Task: estimate the PBE result for La2Co3MnSi4 in P-4m2.
Answer: lattice parameter a 4.020 Å and c-axis length 10.08 Å